Simulation summary

TlNbI3Br2Cl in P1, wavelength: 2090 by at 2090 nm, r2SCAN carried to HSE06's gap by Miller's rule → maximum phase-matched effective nonlinear coefficient at 2090 nm 92.38 pm/V, squared phase-matched non-linear coefficient over refractive index cubed at 2090 nm 469.72 pm²/V², d_powder(2090 nm) 93.69 pm/V, maximum second-order NLO coefficient d with the second harmonic co-polarized with the 2090 nm pump 135.67 pm/V
Zn₂GeS₄ in I4̄2m, No. 121, wavelength: 2090 by at 2090 nm, r2SCAN carried to HSE06's gap by Miller's rule → maximum phase-matched effective nonlinear coefficient at 2090 nm 13.89 pm/V, squared phase-matched non-linear coefficient over refractive index cubed at 2090 nm 16.81 pm²/V², d_powder(2090 nm) 11.77 pm/V, maximum second-order NLO coefficient d with the second harmonic co-polarized with the 2090 nm pump 16.09 pm/V
SnP₂Se₃S₃ in R3, No. 146, wavelength: 2090 by at 2090 nm, r2SCAN carried to HSE06's gap by Miller's rule → maximum phase-matched effective nonlinear coefficient at 2090 nm 51.09 pm/V, squared phase-matched non-linear coefficient over refractive index cubed at 2090 nm 119.30 pm²/V², d_powder(2090 nm) 40.93 pm/V, maximum second-order NLO coefficient d with the second harmonic co-polarized with the 2090 nm pump 57.80 pm/V